crystal & symmetry & theory & formation energy [eV per atom] \\
\hline
Ho3Co3GaGe8 & Pm-3m, #221 & PBE & -0.33 \\